Simulation summary

We ran optB88-vdW on InGaS2 [P-6m2] and found that its directional harmonic mean hole mass ⟨1/mh*⟩⁻¹ is 0.304 m₀, its VRH shear modulus G is 17.97 GPa, its VRH Young's modulus is 44.71 GPa, its C11 is 85.15 GPa and its C12 is 25.36 GPa.
When Bi1 S2 Sb1 [P3m1] (+2.4% biaxial strain in the (0001) plane) is calculated with PBE+D3(BJ), the V/N is 26.1 Å³/atom.
We ran GGA-PBEsol on Al3 N8 Sc5 [P3m1] and found that its me* is 0.56 m₀.
We ran GGA-PBE on α-copper indium diselenide (+2% biaxial strain in the (001) plane) and found that its lattice strain perpendicular to the (001) planes is -2.548 %.
We ran r²SCAN on copper (+0.8% uniaxial strain along [110]) and found that its average DOS within approximately ±0.2 eV of the Fermi level is 0.283 states/eV per atom, its average band velocity magnitude at EF is 11.51 10⁵ m/s, its strain energy per atom is 0.206 meV/atom and its uniaxial stress (tension positive) is 1.098 GPa.
We ran GGA-PBE on Ge1 Nb2 O8 Ta1 [Pmm2] (remark: doubtful: the average over energy may be far from the value at the Fermi level itself, and can even change the other way) and found that its average DOS within approximately ±0.4 eV of the Fermi level is 0.353 states/eV per atom.
We ran r²SCAN on Mo2 N3 W1 [P63/mmc] (at 2.5 GPa) and found that its volumetric strain is -0.654 %.
When Al2 Sn1 [Immm] (+0.8% biaxial strain in the (010) plane) is calculated with PBE+SOC, the average DOS within approximately ±0.2 eV of the Fermi level is 0.453 states/eV per atom and the average band velocity magnitude at EF is 13.84 10⁵ m/s.